First-principles data

[PBEsol + dilute-defect thermodynamics] NiSi (space group Pnma), Ni on Si's site (remark: not checked against measurements): effective defect formation energy E_f,eff from the local Arrhenius slope of concentration at 300 °C, stoichiometric compound = 1.72 eV, effective formation energy at 300 °C with 0.2 at.% excess Ni = -0.01 eV, effective formation energy at 300 °C with 0.2 at.% excess Si = 4.16 eV
[RPBE + dilute-defect thermodynamics] Al3Cu2 (space group P-3m1, trigonal), interstitial Al, non-split, open-site interstitial, lowest E_f of those found (remark: not checked against measurements): effective defect formation energy E_f,eff from the local Arrhenius slope of concentration at 300 °C, stoichiometric compound = 1.16 eV, effective formation energy at 300 °C with 0.2 at.% excess Al = 1.16 eV, effective formation energy at 300 °C with 0.2 at.% excess Cu = 1.17 eV